Q: What does DFT (PBE) give for a (110)-oriented surface of ordered Sc0.8Al0.2N in I4/mmm (6.7 Å thick film)?
A: The surface energy per unit area is 1.06 J m⁻².